compound & system & functional & remark & initial-state Zn 1s core-level binding energy shift relative to the Zn average in the defect-free film [eV] & Zn 1s binding energy shift without final-state effects, relative to the same atom in the absence of the defect [eV] \\
\hline
amorphous gallium-zinc oxide (1:2 Ga:Zn) & Zn atom (bonded to 5 O; to 4 O without the defect; 2.44 Å from the defect) at interstitial H (charge -1; as a hydroxyl; nearest metals Zn at 2.2 Å, Zn at 2.4 Å, Zn at 2.5 Å, Zn at 2.6 Å and Zn at 2.7 Å) & r2SCAN & not checked against measurements; a learned potential made the glass; metals trap two of the electrons, and in HSE06 such forms are almost never as stable as charge +1; includes a lasting rearrangement of the glass; without the cell's charged background, about 0.2 eV higher per unit of positive charge; with the core hole its sign may differ & -0.27 & -0.12 \\
amorphous phase of In-Ga-Zn-O with 3:1:2 cation stoichiometry & Zn atom (bonded to 4 O and 1 H; to 4 O without the defect; 1.79 Å from the defect) at interstitial H (charge -1; as H on metal; nearest metals Zn at 1.6 Å, Zn at 1.8 Å, Zn at 3.0 Å, Zn at 3.6 Å and Ga at 3.7 Å) & r2SCAN & not checked against measurements; a learned potential made the glass; usually not the lowest form at this charge; includes a lasting rearrangement of the glass; without the cell's charged background, about 0.2 eV higher per unit of positive charge; with the core hole its sign may differ & 0.22 & 0.07 \\
amorphous phase of In-Ga-Zn-O with 3:2:1 cation stoichiometry & Zn atom (neighbours O at 1.93, 1.96 and 1.99 Å; H at 1.63 Å; nearest metal In at 3.12 Å; 1.63 Å from the defect) at an O vacancy holding two H (charge +2; as one H on metal and a hydroxyl; the missing O was bonded to 1 In, 1 Ga and 1 Zn; nearest metals Zn at 1.9 Å, Ga at 1.9 Å, In at 2.3 Å, Ga at 3.3 Å and In at 3.7 Å) & r2SCAN & not checked against measurements; a learned potential made the glass; without the cell's charged background, about 0.2 eV higher per unit of positive charge; with the core hole its sign may differ & 1.09 & 0.78 \\
amorphous indium-zinc oxide (1:5 In:Zn) & Zn atom (bonded to 4 O; 3.65 Å from the defect) at an O vacancy holding two H (charge +2; as one H on metal and a hydroxyl; the missing O was bonded to 4 Zn; nearest metals Zn at 1.7 Å, Zn at 2.0 Å, Zn at 2.2 Å, Zn at 2.6 Å and In at 3.1 Å) & r2SCAN & not checked against measurements; a learned potential made the glass; includes a lasting rearrangement of the glass; without the cell's charged background, about 0.2 eV higher per unit of positive charge; with the core hole its sign may differ & -0.02 & 0.14 \\
amorphous In-Ga-Zn oxide (In:Ga:Zn = 1:3:6) & Zn atom (bonded to 4 O; 2.99 Å from the defect) at an O vacancy with one H 2.9 Å away (charge -1; as H on metal; the missing O was bonded to 1 Ga and 3 Zn; the metals nearest to the vacant site are Zn at 1.7 Å, Ga at 1.7 Å, Zn at 1.7 Å, Zn at 2.6 Å and Zn at 2.9 Å) & r2SCAN & not checked against measurements; a learned potential made the glass; metals trap two of the electrons, and in HSE06 such forms are almost never as stable as charge +1; without the cell's charged background, about 0.2 eV higher per unit of positive charge; with the core hole its sign may differ & 0.13 & 0.07 \\
amorphous phase of In-Ga-Zn-O with 5:1:6 cation stoichiometry & Zn atom (bonded to 4 O; 3.00 Å from the defect) at interstitial H (charge -1; as a hydroxyl; nearest metals Zn at 2.5 Å, Zn at 2.6 Å, Ga at 2.6 Å, Zn at 2.7 Å and Zn at 3.0 Å) & r2SCAN & not checked against measurements; a learned potential made the glass; it may ionize in a larger cell; metals trap two of the electrons, and in HSE06 such forms are almost never as stable as charge +1; includes a lasting rearrangement of the glass; without the cell's charged background, about 0.2 eV higher per unit of positive charge; with the core hole its sign may differ & -0.35 & 0.02 \\
amorphous gallium-zinc oxide (2:1 Ga:Zn) & Zn atom (bonded to 4 O; 3.70 Å from the defect) at an O vacancy (charge +2; the missing O was bonded to 2 Ga and 1 Zn; nearest metals Ga at 2.0 Å, Ga at 2.4 Å, Zn at 2.9 Å, Ga at 3.0 Å and Zn at 3.7 Å) & r2SCAN & not checked against measurements; a learned potential made the glass; includes a lasting rearrangement of the glass; without the cell's charged background, about 0.2 eV higher per unit of positive charge; with the core hole its sign may differ & 0.34 & 0.28 \\
amorphous phase of In-Ga-Zn-O with 1:2:1 cation stoichiometry & Zn atom (bonded to 5 O; 3.62 Å from the defect) at an O vacancy with one H 3.9 Å away (charge -1; as H on metal; the missing O was bonded to 1 In, 2 Ga and 1 Zn; the metals nearest to the vacant site are Ga at 1.8 Å, In at 2.0 Å, In at 2.2 Å, Zn at 2.5 Å and In at 3.2 Å) & r2SCAN & not checked against measurements; a learned potential made the glass; the structure isn't a minimum in HSE06; metals trap two of the electrons, and in HSE06 such forms are almost never as stable as charge +1; without the cell's charged background, about 0.2 eV higher per unit of positive charge; with the core hole its sign may differ & -0.71 & -0.36 \\
amorphous phase of In-Ga-Zn-O with 3:1:1 cation stoichiometry & Zn atom (bonded to 4 O; 3.85 Å from the defect) at an O vacancy (charge 0; the missing O was bonded to 2 In and 2 Zn; nearest metals Zn at 1.6 Å, Zn at 1.8 Å, In at 1.8 Å, In at 2.5 Å and Zn at 3.7 Å) & r2SCAN & not checked against measurements; a learned potential made the glass; with the core hole its sign may differ & -0.33 & 0.00 \\
amorphous indium-zinc oxide (1:3 In:Zn) & Zn atom (bonded to 4 O; 3.96 Å from the defect) at interstitial H (charge -1; as a hydroxyl; nearest metals Zn at 2.4 Å, Zn at 2.9 Å, In at 2.9 Å, Zn at 2.9 Å and In at 3.0 Å) & r2SCAN & not checked against measurements; a learned potential made the glass; it may ionize in a larger cell; metals trap two of the electrons, and in HSE06 such forms are almost never as stable as charge +1; includes a lasting rearrangement of the glass; without the cell's charged background, about 0.2 eV higher per unit of positive charge; with the core hole its sign may differ & -0.03 & -0.19 \\
amorphous gallium-zinc oxide (1:5 Ga:Zn) & Zn atom (bonded to 3 O; 2.90 Å from the defect) at interstitial H (charge -1; as a hydroxyl; nearest metals Zn at 2.4 Å, Zn at 2.5 Å, Zn at 2.5 Å, Zn at 2.6 Å and Ga at 2.8 Å) & r2SCAN & not checked against measurements; a learned potential made the glass; metals trap two of the electrons, and in HSE06 such forms are almost never as stable as charge +1; includes a lasting rearrangement of the glass; without the cell's charged background, about 0.2 eV higher per unit of positive charge; with the core hole its sign may differ & 0.95 & 0.14 \\
amorphous phase of In-Ga-Zn-O with 2:1:3 cation stoichiometry & Zn atom (bonded to 5 O; 2.41 Å from the defect) at interstitial H (charge +1; as a hydroxyl; nearest metals Zn at 2.2 Å, Zn at 2.4 Å, Zn at 2.4 Å, Zn at 2.5 Å and Zn at 3.2 Å) & r2SCAN & not checked against measurements; a learned potential made the glass; includes a lasting rearrangement of the glass; without the cell's charged background, about 0.2 eV higher per unit of positive charge; with the core hole its sign may differ & -0.24 & 0.21 \\
amorphous gallium-zinc oxide (1:1 Ga:Zn) & Zn atom (bonded to 4 O; 3.78 Å from the defect) at an O vacancy holding one H (charge +1; as H on metal; the missing O was bonded to 2 Ga and 1 Zn; nearest metals Ga at 1.8 Å, Zn at 2.0 Å, Ga at 3.1 Å, Ga at 3.5 Å and Zn at 3.6 Å) & r2SCAN & not checked against measurements; a learned potential made the glass; without the cell's charged background, about 0.2 eV higher per unit of positive charge; with the core hole its sign may differ & 0.06 & 0.08 \\
amorphous indium-zinc oxide (2:1 In:Zn) & Zn atom (bonded to 4 O; 3.84 Å from the defect) at an O vacancy with one H 3.7 Å away (charge -1; as H on metal; the missing O was bonded to 1 In and 2 Zn; the metals nearest to the vacant site are Zn at 1.7 Å, In at 1.8 Å, Zn at 1.8 Å, Zn at 3.0 Å and In at 3.4 Å) & r2SCAN & not checked against measurements; a learned potential made the glass; it may ionize in a larger cell; metals trap two of the electrons, and in HSE06 such forms are almost never as stable as charge +1; without the cell's charged background, about 0.2 eV higher per unit of positive charge; with the core hole its sign may differ & 0.10 & -0.21 \\
amorphous In-Zn oxide (In:Zn = 1:2) & Zn atom (neighbours O at 1.85, 1.89 and 1.98 Å; nearest metal Zn at 2.91 Å; 2.8 Å from the defect) at interstitial H (charge +1; as a hydroxyl; nearest metals Zn at 2.3 Å, In at 2.7 Å, Zn at 2.8 Å, In at 2.9 Å and Zn at 3.0 Å) & r2SCAN & not checked against measurements; a learned potential made the glass; includes a lasting rearrangement of the glass; without the cell's charged background, about 0.2 eV higher per unit of positive charge; with the core hole its sign may differ & 0.63 & 0.74 \\
amorphous Ga-Zn oxide (Ga:Zn = 5:1) & Zn atom (bonded to 4 O; 3.65 Å from the defect) at an O vacancy holding one H (charge +1; as H on metal; the missing O was bonded to 3 Ga; nearest metals Ga at 1.8 Å, Ga at 2.3 Å, Ga at 3.1 Å, Zn at 3.1 Å and Ga at 3.5 Å) & r2SCAN & not checked against measurements; a learned potential made the glass; without the cell's charged background, about 0.2 eV higher per unit of positive charge; with the core hole its sign may differ & -0.07 & 0.00 \\
amorphous phase of In-Ga-Zn-O with 1:1:2 cation stoichiometry & Zn atom (bonded to 4 O; 2.95 Å from the defect) at an O vacancy (charge +2; the missing O was bonded to 1 Ga and 3 Zn; nearest metals Zn at 2.1 Å, Zn at 2.3 Å, Ga at 2.9 Å, Zn at 2.9 Å and Zn at 3.4 Å) & r2SCAN & not checked against measurements; a learned potential made the glass; without the cell's charged background, about 0.2 eV higher per unit of positive charge; with the core hole its sign may differ & 0.07 & 0.14 \\
amorphous In-Ga-Zn oxide (In:Ga:Zn = 2:1:1) & Zn atom (bonded to 3 O; 3.90 Å from the defect) at an O vacancy holding one H (charge -1; as H on metal; the missing O was bonded to 1 In, 1 Ga and 1 Zn; nearest metals Ga at 1.5 Å, In at 1.9 Å, Zn at 2.4 Å, Ga at 3.4 Å and Ga at 3.6 Å) & r2SCAN & not checked against measurements; a learned potential made the glass; it may ionize in a larger cell; metals trap two of the electrons, and in HSE06 such forms are almost never as stable as charge +1; without the cell's charged background, about 0.2 eV higher per unit of positive charge; with the core hole its sign may differ & 0.38 & -0.07 \\
amorphous phase of In-Ga-Zn-O with 1:4:1 cation stoichiometry & Zn atom (bonded to 5 O; 3.32 Å from the defect) at interstitial H (charge -1; as a hydroxyl; nearest metals Ga at 2.5 Å, In at 2.7 Å, In at 2.8 Å, In at 3.2 Å and Ga at 3.2 Å) & r2SCAN & not checked against measurements; a learned potential made the glass; metals trap two of the electrons, and in HSE06 such forms are almost never as stable as charge +1; without the cell's charged background, about 0.2 eV higher per unit of positive charge; with the core hole its sign may differ & -0.28 & -0.24 \\
amorphous phase of In-Ga-Zn-O with 2:3:1 cation stoichiometry & Zn atom (bonded to 3 O and 1 H; to 4 O without the defect; 1.68 Å from the defect) at an O vacancy holding one H (charge +1; as H on metal; the missing O was bonded to 1 In, 1 Ga and 2 Zn; nearest metals Zn at 1.9 Å, Zn at 2.0 Å, Ga at 2.1 Å, In at 2.4 Å and In at 3.3 Å) & r2SCAN & not checked against measurements; a learned potential made the glass; without the cell's charged background, about 0.2 eV higher per unit of positive charge; with the core hole its sign may differ & 0.63 & 0.77 \\
amorphous phase of In-Ga-Zn-O with 1:1:4 cation stoichiometry & Zn atom (bonded to 4 O; 3.44 Å from the defect) at an O vacancy (charge +2; the missing O was bonded to 4 Zn; nearest metals Zn at 1.9 Å, Zn at 2.0 Å, Zn at 2.2 Å, Zn at 2.5 Å and Zn at 3.4 Å) & r2SCAN & not checked against measurements; a learned potential made the glass; includes a lasting rearrangement of the glass; without the cell's charged background, about 0.2 eV higher per unit of positive charge; with the core hole its sign may differ & 0.06 & 0.61 \\
amorphous phase of In-Ga-Zn-O with 1:3:2 cation stoichiometry & Zn atom (bonded to 4 O; 3.44 Å from the defect) at an O vacancy holding one H (charge -1; as H on metal; the missing O was bonded to 2 In, 1 Ga and 1 Zn; nearest metals Ga at 2.1 Å, In at 2.2 Å, Zn at 2.2 Å, In at 2.4 Å and Zn at 3.2 Å) & r2SCAN & not checked against measurements; a learned potential made the glass; it may ionize in a larger cell; metals trap two of the electrons, and in HSE06 such forms are almost never as stable as charge +1; without the cell's charged background, about 0.2 eV higher per unit of positive charge; with the core hole its sign may differ & -0.31 & 0.10 \\
amorphous phase of In-Ga-Zn-O with 4:1:1 cation stoichiometry & Zn atom (bonded to 5 O; 3.94 Å from the defect) at interstitial H (charge -1; as H on metal; nearest metals Ga at 1.6 Å, In at 2.0 Å, In at 3.1 Å, In at 3.3 Å and In at 3.4 Å) & r2SCAN & not checked against measurements; a learned potential made the glass; usually not the lowest form at this charge; includes a lasting rearrangement of the glass; without the cell's charged background, about 0.2 eV higher per unit of positive charge; with the core hole its sign may differ & -0.10 & 0.05 \\
amorphous InGaZnO4 & Zn atom (bonded to 4 O; 3.68 Å from the defect) at interstitial H (charge -1; as a hydroxyl; nearest metals Ga at 2.6 Å, Ga at 2.7 Å, In at 2.9 Å, Ga at 3.0 Å and Ga at 3.4 Å) & r2SCAN & not checked against measurements; a learned potential made the glass; metals trap two of the electrons, and in HSE06 such forms are almost never as stable as charge +1; includes a lasting rearrangement of the glass; without the cell's charged background, about 0.2 eV higher per unit of positive charge; with the core hole its sign may differ & -0.47 & -0.36 \\